DFT results

hafnium boride (HfB2) [No. 191], AlB2-type structure, in tension along [10-10], other stresses relaxed / r2SCAN / bond length d of the most stretched B–B pair at a tensile strain of 0%: 1.811 Å / bond length d of the most stretched B–B pair at a tensile strain of 1%: 1.830 Å / bond length d of the most stretched B–B pair at a tensile strain of 2.5%: 1.863 Å / bond length d of the most stretched B–B pair at a tensile strain of 5%: 1.924 Å / bond length d of the most stretched B–B pair at a tensile strain of 7.5%: 2.006 Å / bond length d of the most stretched B–B pair at a tensile strain of 10%: 2.111 Å